Crystal	System	Theory	Remark	Result
reaction cyclo[C(CH3)(SiI)CHCHCHCH]* → cyclo[C(CH3)(Si)CHCHCHCH]* + I* on Si-terminated HfSi(210) (axes b < c < a)	-	harmonic transition-state theory on RPBE//rev-vdW-DF2	no saddle, as the path falls straight to the products	base-10 logarithm of the forward reaction rate constant in s⁻¹ at 200 °C 10.1; base-10 logarithm of the forward reaction rate constant in s⁻¹ at 300 °C 10.5; base-10 logarithm of the forward reaction rate constant in s⁻¹ at 400 °C 10.8; log10 k_b (s⁻¹ per site, unit coverages) at 300 °C 11.2
the reaction Al(CH3CH(CH2)CH3)F* → Al(CH3CH(CH2)CH3)* + F* on Al-terminated NiAl(100)	-	harmonic transition-state theory on r²SCAN+rVV10//rev-vdW-DF2	the same calculation in rev-vdW-DF2 missed its lab check on barriers	base-10 logarithm of the forward reaction rate constant in s⁻¹ at 200 °C 7.3; base-10 logarithm of the forward reaction rate constant in s⁻¹ at 300 °C 8.3; base-10 logarithm of the forward reaction rate constant in s⁻¹ at 400 °C 8.9; log10 k_b (s⁻¹ per site, unit coverages) at 300 °C 4.9
reaction SiH3N(CH3)2* → N(CH3)2* + SiH3* on Si-terminated PtSi(011) (axes b < a < c) precovered with 6.3 Cl per nm²	1.58 nm² cell	harmonic transition-state theory on r²SCAN+rVV10//rev-vdW-DF2	the same calculation in rev-vdW-DF2 missed its lab check on clean surfaces' barriers; the surface itself rearranges; may be too fast, as any rise to the separated fragments isn't counted	base-10 logarithm of the forward reaction rate constant in s⁻¹ at 200 °C -3.1; base-10 logarithm of the forward reaction rate constant in s⁻¹ at 300 °C -0.8; base-10 logarithm of the forward reaction rate constant in s⁻¹ at 400 °C 0.8; log₁₀ of the reaction probability per gas-surface collision at 300 °C, without blocking by the layer -14.4
the reaction Co(CH2CHCH2)(CO)3* → Co(CO)3* + CH2CHCH2* on Co/Si-terminated CoSi(100) precovered with 5.1 CH3 per nm²	1.56 nm² cell	harmonic transition-state theory on RPBE//rev-vdW-DF2	the barrier may be too high, as the path starts above the reactants' lowest state; may be too fast, as any rise to the separated fragments isn't counted; the reactant is unbound in this method, so this means little	base-10 logarithm of the forward reaction rate constant in s⁻¹ at 200 °C -6.7; base-10 logarithm of the forward reaction rate constant in s⁻¹ at 300 °C -3.3; base-10 logarithm of the forward reaction rate constant in s⁻¹ at 400 °C -0.8
surface reaction HCHO_ads → HCO_ads + H_ads on Mo(110) with 2.7 × 10¹⁴ cm⁻² of preadsorbed CH2CHCH2	1.12 nm² cell	harmonic transition-state theory on rev-vdW-DF2	this method missed its lab check on clean surfaces' barriers	base-10 logarithm of the forward reaction rate constant in s⁻¹ at 200 °C 9.3; base-10 logarithm of the forward reaction rate constant in s⁻¹ at 300 °C 10.0; base-10 logarithm of the forward reaction rate constant in s⁻¹ at 400 °C 10.5; log10 k_b (s⁻¹ per site, unit coverages) at 300 °C 3.5
the reaction Ti(CH3)Cl3* + H* → Ti(CH3)Cl2* + HCl* on Al-terminated Al3Ti(110) precovered with 17.1 H per nm²	1.4 nm² cell	harmonic transition-state theory on r²SCAN+rVV10//rev-vdW-DF2	the same calculation in rev-vdW-DF2 missed its lab check on clean surfaces' barriers; the barrier may be too high, as the path starts above the reactants' lowest state; the surface itself rearranges; the layer rearranges into a higher form than its reference, and a lower one may exist; the search may have missed a lower arrangement of the layer; a lower path, on which other bonds change too, may exist; may be too fast, as any rise to the separated fragments isn't counted	log10(k_f/s⁻¹) at 200 °C, per site at unit coverages -13.8; log10(k_f/s⁻¹) at 300 °C, per site at unit coverages -9.2; log10(k_f/s⁻¹) at 400 °C, per site at unit coverages -6.1
the reaction cyclo[CCCHCH(O)CHCH]* → cyclo[CCCHCCH(O)CH]* + H* on Ir(100)	-	harmonic transition-state theory on rev-vdW-DF2	this method missed its lab check on barriers	base-10 logarithm of the forward reaction rate constant in s⁻¹ at 200 °C 0.1; base-10 logarithm of the forward reaction rate constant in s⁻¹ at 300 °C 2.4; base-10 logarithm of the forward reaction rate constant in s⁻¹ at 400 °C 4.1; log10 k_b (s⁻¹ per site, unit coverages) at 300 °C 9.0
the reaction Rh(EtCp)(chd)* → Rh(cyclo[C(CHCH3)CHCHCHCH])(chd)* + H* on Rh(211) precovered with 7.9 NH per nm²	1.78 nm² cell, chd: 1,3-cyclohexadiene	harmonic transition-state theory on optB88-vdW//rev-vdW-DF2	the same calculation in rev-vdW-DF2 missed its lab check on clean surfaces' barriers; may be too fast, as any rise to the separated fragments isn't counted	base-10 logarithm of the forward reaction rate constant in s⁻¹ at 200 °C -2.2; base-10 logarithm of the forward reaction rate constant in s⁻¹ at 300 °C 0.3; base-10 logarithm of the forward reaction rate constant in s⁻¹ at 400 °C 2.1; log₁₀ of the reaction probability per gas-surface collision at 300 °C, without blocking by the layer -7.4
reaction Ru(dmpd)* → Ru* + dmpd* on Ru(10-15) precovered with 13.3 O per nm²	1.35 nm² cell, dmpd: 2,4-dimethylpentadienyl	harmonic transition-state theory on r²SCAN+rVV10//rev-vdW-DF2	the same calculation in rev-vdW-DF2 missed its lab check on clean surfaces' barriers; the surface itself rearranges; the layer rearranges into a higher form than its reference, and a lower one may exist; the search may have missed a lower arrangement of the layer; only an estimate, as no saddle converged	base-10 logarithm of the forward reaction rate constant in s⁻¹ at 200 °C -24.8; base-10 logarithm of the forward reaction rate constant in s⁻¹ at 300 °C -18.2; base-10 logarithm of the forward reaction rate constant in s⁻¹ at 400 °C -13.5
Cl transfer to the surface (AlCl3* → AlCl2* + Cl*) on the Al-terminated RuAl(100) slab with a preadsorbed F layer of 13.0 atoms nm⁻²	1.07 nm² cell	harmonic transition-state theory on r²SCAN+rVV10//rev-vdW-DF2	the same calculation in rev-vdW-DF2 missed its lab check on clean surfaces' barriers; the surface itself rearranges; the layer rearranges into a higher form than its reference, and a lower one may exist; the barrier may be too high, as the path starts above the reactants' lowest state; the saddle has no imaginary mode on a rigid slab; may be too fast, as any rise to the separated fragments isn't counted	base-10 logarithm of the forward reaction rate constant in s⁻¹ at 200 °C 9.5; base-10 logarithm of the forward reaction rate constant in s⁻¹ at 300 °C 9.9; base-10 logarithm of the forward reaction rate constant in s⁻¹ at 400 °C 10.2
reaction NiCl2* + Si* → NiCl* + SiCl* on Ni/Si-terminated NiSi(010) (axes b < a < c)	-	harmonic transition-state theory on rev-vdW-DF2	this method missed its lab check on barriers; the barrier may be too low, as DFT didn't follow the whole path	log10(k_f/s⁻¹) at 200 °C, per site at unit coverages 9.0; log10(k_f/s⁻¹) at 300 °C, per site at unit coverages 9.6; log10(k_f/s⁻¹) at 400 °C, per site at unit coverages 10.1; log10 k_b (s⁻¹ per site, unit coverages) at 300 °C 4.8
reaction Hf(NH3)CpCl* → Hf(NH3)(Cp)* + Cl* on Hf/N-terminated HfN(100)	-	harmonic transition-state theory on RPBE//rev-vdW-DF2	-	base-10 logarithm of the forward reaction rate constant in s⁻¹ at 200 °C 7.9; base-10 logarithm of the forward reaction rate constant in s⁻¹ at 300 °C 8.8; base-10 logarithm of the forward reaction rate constant in s⁻¹ at 400 °C 9.4
SiCl4* → SiCl3* + Cl* on Ru/Si-terminated CsCl-type RuSi(110) with 6.2 Cl/nm² preadsorbed	0.97 nm² cell	harmonic transition-state theory on r²SCAN+rVV10//rev-vdW-DF2	the same calculation in rev-vdW-DF2 missed its lab check on clean surfaces' barriers; the search may have missed a lower arrangement of the layer; may be too fast, as any rise to the separated fragments isn't counted; DFT didn't follow the whole path	base-10 logarithm of the forward reaction rate constant in s⁻¹ at 200 °C -8.2; base-10 logarithm of the forward reaction rate constant in s⁻¹ at 300 °C -4.7; base-10 logarithm of the forward reaction rate constant in s⁻¹ at 400 °C -2.3; log₁₀ of the reaction probability per gas-surface collision at 300 °C, without blocking by the layer -17.6
the reaction CNH* → NH* + C* on Al-terminated D023-ZrAl3(110)	-	harmonic transition-state theory on r²SCAN+rVV10//rev-vdW-DF2	the same calculation in rev-vdW-DF2 missed its lab check on barriers	base-10 logarithm of the forward reaction rate constant in s⁻¹ at 200 °C 8.3; base-10 logarithm of the forward reaction rate constant in s⁻¹ at 300 °C 9.2; base-10 logarithm of the forward reaction rate constant in s⁻¹ at 400 °C 9.8; log10 k_b (s⁻¹ per site, unit coverages) at 300 °C -2.1
H elimination from cyclo[CH2CH2CH2CHCHCH]* on Pt(111) to give chd* + H*	chd: 1,3-cyclohexadiene	harmonic transition-state theory on rev-vdW-DF2	this method missed its lab check on barriers	base-10 logarithm of the forward reaction rate constant in s⁻¹ at 200 °C 5.8; base-10 logarithm of the forward reaction rate constant in s⁻¹ at 300 °C 7.2; base-10 logarithm of the forward reaction rate constant in s⁻¹ at 400 °C 8.1; log10 k_b (s⁻¹ per site, unit coverages) at 300 °C 4.5
SiCl2F(ads) → SiClF(ads) + Cl(ads) on Si-terminated Mo5Si3(110)	-	harmonic transition-state theory on rev-vdW-DF2	this method missed its lab check on barriers	base-10 logarithm of the forward reaction rate constant in s⁻¹ at 200 °C 9.7; base-10 logarithm of the forward reaction rate constant in s⁻¹ at 300 °C 10.3; base-10 logarithm of the forward reaction rate constant in s⁻¹ at 400 °C 10.7; log10 k_b (s⁻¹ per site, unit coverages) at 300 °C 3.8